Computed values

| Crystal | Space group | System | Functional | Remark | Average phonon-defect scattering rate at 0.5 THz [ns⁻¹] | Average phonon-defect scattering rate at 1 THz [ns⁻¹] |
|---|---|---|---|---|---|---|
| wurtzite zinc oxide | P6₃mc, #186 | C substituting for O (C_{O}), q = +3, S = 1/2, C displaced into an interstitial-vacancy-like configuration, defect density 1e20 cm⁻³, without electron-phonon scattering | HSE06 (partly with r2SCAN force constants) + T-matrix and Boltzmann transport | the same calculation in r2SCAN missed its lab check on dopants that give free carriers; the defect's scattering is probably a little low; leaves out scattering by the defect's spin or reorientation; the longest shear waves are probably too slow; rough, as an atom is too loosely held to be harmonic | 96 | 40 |